DFT results

Compound  Symmetry  Theory  Remark  Energy barrier for N2 dissociation from the molecularly adsorbed state (r²SCAN) [eV]  E_a(N2(g) dissociative adsorption, r2SCAN) [eV]  r²SCAN transition state energy for dissociative chemisorption of N2 [eV]
TiRu2OsAl2(1 0 0) slab  Cmmm  r²SCAN  on (100), next to Al and Ru  2.17  1.31  1.310